With PBE0-D3(BJ)//ωB97X-D3(BJ), we obtain for the gas-phase dipolar dissociation e⁻ + Ni(CO)2(NH3) → Ni(CO)2⁻ + NH3⁺ + e⁻ (remark: not checked against measurements; the double hybrid and the other functionals disagree) an Eth (thermochemical, 0 K) of 10.28 eV. Calculations on the gas-phase dissociative electron attachment e⁻ + ScCl3(SMe2) → ScCl2(SMe2) + Cl⁻ with r2SCAN-D4//ωB97X-D3(BJ) (remark: not checked against measurements) yield an Eth (thermochemical, 0 K) of 1.83 eV. With CCSD(T)//ωB97X-D3(BJ), we obtain for electron-attachment-induced dissociation of gaseous TeBr into Te⁻ and a neutral bromine atom (remark: not checked against measurements) an Eth (thermochemical, 0 K) of 0.26 eV. With CCSD(T)//ωB97X-D3(BJ), we obtain for the gas-phase ion-pair formation e⁻ + NiPr → iPr⁻ + N⁺ + e⁻ (parent molecule: isopropylnitrene) (remark: not checked against measurements) an Eth (thermochemical, 0 K) of 17.70 eV. With ωB97M-V//ωB97X-D3(BJ), we obtain for the gas-phase dissociative ionization e⁻ + ZnCl(OiPr) → ZnCl⁺ + OiPr + 2 e⁻ (remark: not checked against measurements) an Eth (thermochemical, 0 K) of 12.45 eV. With ωB97M-V//ωB97X-D3(BJ), we obtain for dissociative ionization of gaseous MoO2Cl(NH2) into MoOCl(NH2) + O⁺ + 2 e⁻ by electron impact (remark: not checked against measurements; a ground state's spin is unsure) an Eth (thermochemical, 0 K) of 19.96 eV. With PBE0-D3(BJ)//ωB97X-D3(BJ), we obtain for the gas-phase ion-pair formation e⁻ + Si(O)HMe → Si(O)Me⁺ + H⁻ + e⁻ (remark: not checked against measurements) an Eth (thermochemical, 0 K) of 11.08 eV. With CCSD(T)//ωB97X-D3(BJ), we obtain for the gas-phase dissociative electron attachment e⁻ + IrOCl3 → IrCl3⁻ + O (remark: not checked against measurements; a large triples correction; a ground state's spin is unsure) an Eth (thermochemical, 0 K) of 0.51 eV.